Relaxed structures from a DFT study of interstitial H at the perfect 60° dislocation in Si (Fd-3m)

They can include metastable forms and reference structures, such as a clean host or a free molecule. Learned potentials proposed many of the starting structures, and made any amorphous part.

The defect in the dipole's cell (HSi576, charge +1), relaxed in r2SCAN:
577
Lattice="18.2425 -18.9558 -1.0481 21.6862 18.9558 0.6063 0 0 15.3992" pbc="T T T"
Si 23.822 -0.401 -0.192
Si 25.961 0.444 -0.208
Si 17.623 -2.762 -0.064
Si 19.823 -16.201 0.009
Si 22.108 -15.403 0.022
Si 20.045 -6.724 0.05
Si 22.257 -5.927 0.049
Si 15.474 -3.598 0.005
Si 22.101 -3.563 -0.039
Si 24.308 -2.738 -0.019
Si 15.484 -15.431 0.067
Si 15.637 -13.081 0.135
Si 22.273 -13.035 0.071
Si 17.842 -12.251 0.088
Si 24.547 -12.273 0.112
Si 17.889 -9.891 0.106
Si 24.593 -9.879 0.109
Si 20.1 -9.087 0.081
Si 13.499 -6.833 0.144
Si 26.843 -6.655 0.127
Si 15.64 -5.951 0.086
Si 11.297 -3.18 0.141
Si 13.54 -9.151 0.174
Si 26.85 -9.081 0.17
Si 29.098 -5.771 0.202
Si 29.115 -3.317 0.177
Si 11.341 -9.879 0.342
Si 10.891 -0.932 0.33
Si 31.556 -2.63 0.369
Si 9.128 -6.142 0.481
Si 38.8 -0.425 0.514
Si 32.237 -0.318 0.453
Si 34.511 0.401 0.521
Si 6.913 -6.782 0.603
Si 9.143 -3.857 0.587
Si 34.951 2.736 0.73
Si 4.991 -2.747 0.755
Si 30.794 3.847 0.897
Si 33.025 6.771 0.879
Si 5.435 -0.411 0.969
Si 7.709 0.309 1.038
Si 1.149 0.412 0.974
Si 30.81 6.132 1.001
Si 29.047 0.919 1.149
Si 8.399 2.618 1.133
Si 28.597 9.868 1.14
Si 28.638 3.167 1.335
Si 10.841 3.286 1.341
Si 10.841 5.739 1.297
Si 26.437 6.822 1.334
Si 13.095 9.046 1.327
Si 26.398 9.139 1.307
Si 24.304 13.068 1.349
Si 17.676 5.911 1.432
Si 24.295 5.94 1.39
Si 13.096 6.623 1.364
Si 19.887 6.709 1.429
Si 19.838 9.072 1.401
Si 15.349 9.852 1.38
Si 22.048 9.88 1.374
Si 15.404 12.245 1.386
Si 22.098 12.238 1.395
Si 17.675 13.016 1.419
Si 24.459 15.419 1.418
Si 15.62 2.724 1.493
Si 22.307 2.75 1.536
Si 17.827 3.546 1.511
Si 24.456 3.586 1.464
Si 17.853 15.383 1.479
Si 20.132 16.187 1.482
Si 13.972 -0.459 1.672
Si 20.536 -0.413 1.72
Si 27.184 -0.291 1.741
Si 16.11 0.387 1.659
Si 22.712 0.407 1.725
Si 18.759 -15.399 1.946
Si 18.751 -3.57 1.876
Si 25.54 -3.502 1.936
Si 14.372 -2.809 1.924
Si 20.934 -2.761 1.862
Si 16.522 -16.237 1.97
Si 18.928 -13.039 2.002
Si 21.167 -12.239 1.997
Si 21.218 -9.872 2.006
Si 16.794 -9.099 2.036
Si 23.456 -9.083 2.023
Si 16.735 -6.746 2.011
Si 23.417 -6.704 1.985
Si 18.919 -5.93 1.966
Si 25.651 -5.886 2.024
Si 12.361 -3.908 2.045
Si 27.778 -2.605 2.009
Si 14.576 -12.262 2.067
Si 14.611 -9.925 2.095
Si 27.975 -9.927 2.114
Si 30.236 -6.629 2.148
Si 12.435 -6.19 2.122
Si 10.237 -9.162 2.305
Si 32.524 -5.885 2.251
Si 32.651 -3.498 2.297
Si 31.168 0.715 2.27
Si 10.23 -6.862 2.367
Si 34.997 -2.761 2.355
Si 35.507 -0.43 2.44
Si 8.125 -2.951 2.547
Si 37.775 0.382 2.457
Si 5.866 -5.963 2.552
Si 5.939 -3.636 2.648
Si 33.957 3.616 2.671
Si 10.845 -0.899 2.775
Si 31.752 2.94 2.762
Si 34.056 5.946 2.775
Si 2.191 -0.398 2.9
Si 4.479 0.405 2.937
Si 8.568 -0.67 2.959
Si 4.953 2.741 2.995
Si 29.716 6.832 2.975
Si 29.698 9.134 3.036
Si 7.299 3.463 3.06
Si 7.419 5.854 3.094
Si 27.55 6.055 3.24
Si 9.708 6.594 3.199
Si 11.964 9.893 3.227
Si 25.309 9.938 3.225
Si 12.148 2.622 3.322
Si 14.288 5.871 3.309
Si 16.522 6.687 3.346
Si 23.187 6.735 3.31
Si 16.487 9.066 3.314
Si 23.136 9.087 3.291
Si 18.724 9.856 3.328
Si 18.78 12.224 3.341
Si 25.346 12.263 3.259
Si 21.019 13.028 3.333
Si 25.555 2.806 3.405
Si 14.395 3.489 3.384
Si 21.169 3.56 3.439
Si 27.643 3.73 3.365
Si 21.005 5.918 3.359
Si 21.198 15.388 3.396
Si 23.439 16.22 3.374
Si 12.689 0.304 3.501
Si 18.988 2.748 3.456
Si 17.216 -0.425 3.625
Si 19.378 0.402 3.614
Si 23.92 -0.388 3.672
Si 26.085 0.496 3.662
Si 15.482 -3.603 3.849
Si 22.099 -3.557 3.807
Si 17.627 -2.767 3.789
Si 24.312 -2.737 3.823
Si 19.822 -16.197 3.86
Si 15.467 -15.431 3.902
Si 22.104 -15.396 3.871
Si 22.271 -13.03 3.92
Si 17.84 -12.252 3.935
Si 20.099 -9.087 3.929
Si 20.046 -6.722 3.895
Si 15.639 -5.958 3.941
Si 22.258 -5.924 3.894
Si 11.221 -2.999 3.856
Si 15.63 -13.077 3.972
Si 24.544 -12.269 3.959
Si 17.887 -9.892 3.954
Si 24.591 -9.877 3.956
Si 26.847 -9.08 4.016
Si 13.511 -6.873 4.049
Si 26.838 -6.655 3.969
Si 29.088 -5.767 4.036
Si 29.086 -3.317 3.971
Si 13.543 -9.183 4.053
Si 11.337 -9.903 4.197
Si 31.509 -2.636 4.196
Si 32.064 -0.301 4.207
Si 9.137 -6.096 4.319
Si 34.407 0.411 4.326
Si 6.924 -6.755 4.446
Si 9.136 -3.798 4.411
Si 38.808 -0.431 4.369
Si 5.018 -2.748 4.622
Si 34.925 2.736 4.561
Si 33.016 6.744 4.737
Si 1.135 0.418 4.819
Si 30.802 3.789 4.769
Si 5.537 -0.423 4.859
Si 30.801 6.087 4.862
Si 7.88 0.288 4.976
Si 8.433 2.624 4.994
Si 28.601 9.893 4.985
Si 26.425 6.862 5.129
Si 26.395 9.172 5.127
Si 10.856 3.295 5.2
Si 10.848 5.744 5.151
Si 24.292 5.958 5.23
Si 13.098 6.631 5.213
Si 13.092 9.056 5.17
Si 15.347 9.856 5.229
Si 22.05 9.877 5.227
Si 15.397 12.249 5.23
Si 22.102 12.238 5.249
Si 24.311 13.064 5.211
Si 15.61 2.722 5.342
Si 28.715 2.993 5.317
Si 24.434 3.608 5.305
Si 17.674 5.906 5.285
Si 19.886 6.705 5.283
Si 19.839 9.07 5.254
Si 17.67 13.014 5.267
Si 17.84 15.379 5.319
Si 24.477 15.418 5.284
Si 20.122 16.184 5.327
Si 22.294 2.76 5.376
Si 17.825 3.539 5.363
Si 13.841 -0.504 5.496
Si 20.538 -0.413 5.548
Si 16.007 0.375 5.495
Si 22.698 0.416 5.532
Si 18.747 -3.574 5.727
Si 20.924 -2.76 5.703
Si 27.244 -0.304 5.651
Si 16.506 -16.233 5.812
Si 18.75 -15.403 5.795
Si 21.164 -12.243 5.848
Si 23.409 -6.709 5.833
Si 18.927 -5.932 5.816
Si 12.291 -3.739 5.809
Si 25.523 -3.514 5.777
Si 14.377 -2.812 5.762
Si 27.763 -2.63 5.819
Si 18.923 -13.043 5.852
Si 14.594 -12.276 5.923
Si 21.213 -9.875 5.856
Si 16.799 -9.097 5.887
Si 23.452 -9.089 5.872
Si 16.743 -6.743 5.862
Si 12.387 -6.064 5.938
Si 25.643 -5.895 5.869
Si 14.628 -9.95 5.955
Si 27.975 -9.921 5.96
Si 30.233 -6.618 5.987
Si 10.241 -9.144 6.146
Si 32.52 -5.873 6.095
Si 32.642 -3.482 6.129
Si 10.222 -6.841 6.206
Si 34.99 -2.755 6.194
Si 35.463 -0.418 6.249
Si 31.37 0.659 6.22
Si 37.752 0.385 6.287
Si 5.884 -5.958 6.408
Si 8.187 -2.951 6.42
Si 29.091 0.889 6.388
Si 5.984 -3.628 6.513
Si 34.001 3.624 6.534
Si 31.813 2.941 6.633
Si 34.073 5.951 6.63
Si 2.171 -0.394 6.729
Si 4.44 0.416 6.747
Si 4.952 2.747 6.836
Si 29.71 6.852 6.815
Si 8.77 -0.727 6.916
Si 7.299 3.478 6.9
Si 7.418 5.864 6.938
Si 29.702 9.152 6.877
Si 9.708 6.601 7.046
Si 27.574 3.901 7.128
Si 27.503 6.183 7.056
Si 23.143 9.086 7.145
Si 11.963 9.901 7.073
Si 25.327 9.912 7.086
Si 25.364 12.249 7.116
Si 12.151 2.591 7.18
Si 25.543 2.836 7.229
Si 14.392 3.481 7.237
Si 14.283 5.866 7.159
Si 21.014 5.917 7.212
Si 16.517 6.684 7.196
Si 23.198 6.733 7.167
Si 16.483 9.064 7.161
Si 18.72 9.855 7.177
Si 18.775 12.222 7.188
Si 21.012 13.025 7.182
Si 21.186 15.385 7.24
Si 23.421 16.224 7.215
Si 18.993 2.747 7.309
Si 21.176 3.557 7.295
Si 17.216 -0.42 7.443
Si 12.752 0.277 7.425
Si 19.39 0.4 7.448
Si 25.919 0.495 7.435
Si 23.799 -0.391 7.5
Si 22.07 -3.565 7.65
Si 17.623 -2.762 7.636
Si 24.265 -2.732 7.639
Si 19.822 -16.201 7.709
Si 22.108 -15.403 7.721
Si 20.043 -6.726 7.749
Si 22.255 -5.929 7.745
Si 15.474 -3.599 7.706
Si 15.482 -15.431 7.766
Si 15.635 -13.081 7.834
Si 22.272 -13.035 7.77
Si 17.842 -12.251 7.788
Si 24.547 -12.274 7.811
Si 17.887 -9.892 7.806
Si 24.591 -9.879 7.807
Si 20.098 -9.089 7.78
Si 13.499 -6.833 7.844
Si 26.836 -6.657 7.814
Si 15.64 -5.951 7.786
Si 29.113 -3.317 7.767
Si 11.299 -3.179 7.842
Si 13.54 -9.151 7.874
Si 26.848 -9.083 7.866
Si 29.087 -5.771 7.886
Si 11.341 -9.88 8.042
Si 10.892 -0.931 8.03
Si 31.55 -2.619 8.058
Si 32.23 -0.311 8.146
Si 9.129 -6.142 8.181
Si 38.797 -0.425 8.211
Si 34.508 0.402 8.216
Si 6.914 -6.782 8.304
Si 9.144 -3.857 8.287
Si 34.949 2.737 8.428
Si 4.992 -2.746 8.455
Si 30.796 3.845 8.594
Si 33.026 6.77 8.579
Si 5.436 -0.411 8.668
Si 7.71 0.309 8.738
Si 1.147 0.412 8.673
Si 30.811 6.131 8.701
Si 29.048 0.925 8.83
Si 8.4 2.618 8.832
Si 28.598 9.868 8.84
Si 28.64 3.171 9.032
Si 10.841 3.287 9.041
Si 10.841 5.741 8.996
Si 26.438 6.821 9.035
Si 13.09 9.057 9.015
Si 26.399 9.139 9.007
Si 24.304 13.068 9.048
Si 17.677 5.91 9.132
Si 24.295 5.942 9.093
Si 13.094 6.63 9.06
Si 19.888 6.709 9.13
Si 19.839 9.072 9.101
Si 15.346 9.857 9.076
Si 22.049 9.878 9.075
Si 22.099 12.237 9.095
Si 15.397 12.252 9.072
Si 17.67 13.019 9.114
Si 24.46 15.419 9.118
Si 15.621 2.723 9.194
Si 22.304 2.754 9.236
Si 17.828 3.545 9.212
Si 24.453 3.59 9.168
Si 17.837 15.387 9.163
Si 20.122 16.188 9.176
Si 27.554 -2.503 9.34
Si 13.973 -0.459 9.373
Si 20.53 -0.413 9.421
Si 27.118 -0.184 9.386
Si 16.112 0.387 9.36
Si 22.704 0.412 9.424
Si 18.758 -15.4 9.645
Si 18.749 -3.57 9.578
Si 25.438 -3.526 9.606
Si 14.374 -2.809 9.625
Si 20.931 -2.76 9.565
Si 16.521 -16.237 9.669
Si 18.928 -13.04 9.702
Si 21.167 -12.241 9.696
Si 21.215 -9.873 9.705
Si 16.794 -9.099 9.736
Si 23.454 -9.087 9.722
Si 16.735 -6.746 9.711
Si 23.411 -6.709 9.685
Si 18.919 -5.93 9.666
Si 25.65 -5.902 9.717
Si 12.363 -3.908 9.746
Si 14.575 -12.263 9.767
Si 14.61 -9.926 9.795
Si 27.974 -9.924 9.81
Si 30.244 -6.624 9.833
Si 12.435 -6.19 9.822
Si 32.531 -5.888 9.949
Si 10.237 -9.162 10.005
Si 32.651 -3.504 9.984
Si 34.998 -2.759 10.05
Si 31.163 0.707 9.972
Si 10.23 -6.862 10.066
Si 35.504 -0.428 10.137
Si 8.125 -2.951 10.246
Si 37.774 0.382 10.155
Si 5.866 -5.963 10.252
Si 5.939 -3.636 10.348
Si 33.953 3.612 10.371
Si 10.846 -0.899 10.475
Si 31.747 2.935 10.464
Si 34.054 5.943 10.475
Si 2.191 -0.398 10.598
Si 4.479 0.405 10.636
H 28.51 -2.766 10.696
Si 8.568 -0.67 10.658
Si 4.953 2.742 10.694
Si 29.717 6.83 10.675
Si 29.698 9.133 10.736
Si 7.299 3.463 10.759
Si 7.419 5.854 10.793
Si 27.551 6.052 10.94
Si 9.708 6.595 10.897
Si 11.964 9.895 10.922
Si 25.309 9.937 10.926
Si 12.148 2.622 11.021
Si 14.287 5.874 11.005
Si 16.521 6.688 11.044
Si 23.189 6.731 11.016
Si 16.485 9.068 11.009
Si 23.137 9.084 10.994
Si 18.723 9.857 11.026
Si 18.778 12.225 11.036
Si 25.346 12.263 10.959
Si 21.017 13.028 11.031
Si 25.558 2.806 11.111
Si 14.395 3.491 11.083
Si 21.171 3.56 11.143
Si 27.647 3.726 11.066
Si 21.006 5.918 11.061
Si 21.194 15.389 11.089
Si 23.436 16.22 11.071
Si 12.689 0.304 11.201
Si 18.99 2.748 11.158
Si 17.218 -0.425 11.327
Si 19.38 0.401 11.319
Si 23.909 -0.384 11.374
Si 26.073 0.491 11.38
Si 22.099 -3.558 11.513
Si 17.63 -2.768 11.494
Si 24.31 -2.729 11.541
Si 19.822 -16.197 11.559
Si 15.469 -15.43 11.602
Si 22.105 -15.396 11.57
Si 22.271 -13.03 11.619
Si 17.841 -12.252 11.635
Si 20.1 -9.087 11.629
Si 20.046 -6.722 11.596
Si 15.639 -5.958 11.641
Si 22.26 -5.925 11.597
Si 15.485 -3.603 11.55
Si 11.22 -2.999 11.555
Si 15.63 -13.076 11.672
Si 24.545 -12.269 11.658
Si 17.887 -9.891 11.654
Si 24.591 -9.877 11.657
Si 26.849 -9.083 11.716
Si 13.511 -6.873 11.749
Si 26.832 -6.655 11.678
Si 13.543 -9.183 11.753
Si 29.112 -5.836 11.764
Si 11.338 -9.904 11.897
Si 31.617 -2.639 11.943
Si 32.073 -0.286 11.92
Si 9.137 -6.097 12.019
Si 29.284 -3.434 12.001
Si 34.418 0.414 12.029
Si 6.923 -6.755 12.145
Si 9.136 -3.798 12.111
Si 38.808 -0.43 12.067
Si 5.016 -2.748 12.321
Si 34.926 2.739 12.263
Si 33.016 6.744 12.437
Si 1.136 0.418 12.517
Si 30.802 3.788 12.472
Si 5.536 -0.423 12.558
Si 30.801 6.086 12.562
Si 7.88 0.288 12.675
Si 8.433 2.624 12.693
Si 28.6 9.892 12.684
Si 26.425 6.86 12.829
Si 26.395 9.17 12.826
Si 10.856 3.295 12.899
Si 10.848 5.745 12.85
Si 24.296 5.947 12.935
Si 13.098 6.631 12.91
Si 13.093 9.055 12.867
Si 15.349 9.854 12.928
Si 22.049 9.878 12.926
Si 15.403 12.245 12.929
Si 22.1 12.238 12.947
Si 24.31 13.064 12.91
Si 15.61 2.723 13.041
Si 28.716 2.99 13.022
Si 24.445 3.592 13.023
Si 17.674 5.907 12.983
Si 19.886 6.706 12.983
Si 19.838 9.071 12.952
Si 17.674 13.013 12.965
Si 17.843 15.378 13.015
Si 24.475 15.418 12.981
Si 20.124 16.185 13.024
Si 22.299 2.756 13.08
Si 17.825 3.539 13.063
Si 13.841 -0.504 13.195
Si 16.007 0.375 13.195
Si 22.706 0.413 13.247
Si 20.545 -0.414 13.253
Si 18.756 -3.573 13.431
Si 20.937 -2.761 13.417
Si 27.264 -0.31 13.365
Si 16.508 -16.232 13.512
Si 18.751 -15.402 13.494
Si 21.165 -12.243 13.548
Si 23.41 -6.71 13.537
Si 18.928 -5.931 13.517
Si 12.29 -3.739 13.509
Si 25.533 -3.52 13.493
Si 14.376 -2.812 13.462
Si 18.924 -13.042 13.552
Si 14.595 -12.275 13.623
Si 21.214 -9.875 13.556
Si 16.8 -9.096 13.587
Si 23.454 -9.089 13.574
Si 16.744 -6.742 13.562
Si 12.387 -6.064 13.638
Si 25.647 -5.9 13.582
Si 27.774 -2.631 13.628
Si 14.629 -9.95 13.655
Si 27.975 -9.922 13.664
Si 30.255 -6.647 13.723
Si 10.24 -9.145 13.845
Si 32.539 -5.886 13.804
Si 10.221 -6.842 13.905
Si 32.698 -3.498 13.877
Si 35.024 -2.757 13.907
Si 31.376 0.662 13.935
Si 35.471 -0.416 13.954
Si 37.758 0.387 13.988
Si 5.883 -5.958 14.107
Si 8.186 -2.951 14.119
Si 29.099 0.893 14.104
Si 5.982 -3.628 14.212
Si 34.003 3.626 14.236
Si 31.815 2.945 14.337
Si 34.074 5.952 14.331
Si 2.17 -0.394 14.428
Si 4.439 0.416 14.446
Si 4.952 2.747 14.536
Si 29.708 6.851 14.514
Si 8.768 -0.727 14.615
Si 7.299 3.477 14.6
Si 7.418 5.864 14.638
Si 29.701 9.151 14.576
Si 9.708 6.6 14.746
Si 27.572 3.897 14.831
Si 27.502 6.179 14.757
Si 23.143 9.086 14.844
Si 11.971 9.88 14.783
Si 25.327 9.912 14.785
Si 25.363 12.249 14.814
Si 12.15 2.591 14.879
Si 25.561 2.797 14.945
Si 14.391 3.481 14.936
Si 14.283 5.866 14.858
Si 21.015 5.916 14.911
Si 16.517 6.683 14.895
Si 23.198 6.733 14.865
Si 16.483 9.063 14.861
Si 18.72 9.855 14.876
Si 18.776 12.222 14.889
Si 21.013 13.026 14.881
Si 21.186 15.386 14.939
Si 23.421 16.225 14.914
Si 18.994 2.747 15.008
Si 21.177 3.556 14.996
Si 17.217 -0.42 15.142
Si 12.75 0.277 15.124
Si 19.392 0.4 15.149
